Computed values

| Formula | Symmetry | Theory | Bulk elastic modulus [GPa] |
|---|---|---|---|
| Mg4O7Zn3 | Cm, No. 8 | SevenNet-l3i5 (machine-learned potential) | 158 |
| C4Hf6N3Ta | R3m, No. 160 | PET-OMat-S (machine-learned potential) | 250 |